Formula  Symmetry  System  Theory  Remark  Result
LaSi<sub>2</sub>  I4<sub>1</sub>/amd, no. 141  La-rich by 0.2 at.%  r²SCAN + transition-state theory with r²SCAN vibrations  this method missed its lab check on diffusion in compounds; leaves out a mechanism that could be faster; a lower path may exist  E<sub>a</sub>(La, ⊥ c, 300 °C) for net transport, non-tracer 4.11 eV; log10 D of La (D in cm²/s, net transport, not tracer) at 100 °C, perpendicular to the c axis -54.6; log10 D of La (D in cm²/s, net transport, not tracer) at 300 °C, perpendicular to the c axis -35.2; log10 D of La (D in cm²/s, net transport, not tracer) at 400 °C, perpendicular to the c axis -29.8; D<sub>0</sub>,⟂c(La), net-transport diffusion coefficient, not tracer 8 cm²/s; activation volume of the non-tracer, net-transport diffusivity of La within the ab plane 2.59 atomic volumes
Al<sub>2</sub>La  Fd-3m, no. 227  Al-rich by 0.2 at.%  PBEsol + transition-state theory with r²SCAN vibrations  the same calculation in r2SCAN missed its lab check on diffusion in compounds; a lower path may exist  activation energy for net-transport (not tracer) diffusion of La at 300 °C 1.18 eV; log₁₀(D / cm² s⁻¹) for net La transport at 100 °C (non-tracer) -21.3; log₁₀(D / cm² s⁻¹) for net La transport at 300 °C (non-tracer) -15.7; log₁₀(D / cm² s⁻¹) for net La transport at 400 °C (non-tracer) -14.1